DFT results

At the rev-vdW-DF2 level, the band of the torsion of OH bonded to Si (one mode per cell) at the reacting site after the step O-H* + HfCp(NMe2)3 → O-Hf(NMe2)3* + CpH on α-cristobalite SiO2(101) surface with 4.9 single silanol groups per nm² (in-plane cell area of 1.6 nm²) (remark: such values missed their lab check in r2SCAN+rVV10; the product may have lower forms) shows a ν̃_harm of 1008 cm-1.